* ferroelectric Pca2_1 Hf0.5Zr0.5O2(001) film sandwiched between Ta-terminated TaN(111) electrodes under short-circuit conditions, 8 cation planes thick, ordered alloy, rock-salt TaN strained to fit the film, abrupt single-domain model, polarization counted from cubic fluorite, with 1/2 H added for each outermost cation at its top interface, at the top electrode: spin-polarized r2SCAN+rVV10 on geometries relaxed without spin (remark: the same calculation in r2SCAN+rVV10 missed its lab check; an electrode reconstructed; includes any change in the interface's bonding) electron barrier change ΔΦ_n upon polarization switching (away from the electrode minus toward it) -0.06 eV